Task: estimate the PBE result for cubic Ta2MoRh in #225.
Answer: formation energy -0.30 eV per atom